First-principles data

## LiFeHfTiO6 in R3
PBEsol+SOC results
remark: doubtful: it includes the strain energy of another functional's geometry
energy of mixing from LiFeTi2O6 and LiFeHf2O6 in the R3 structure: -0.935 meV/atom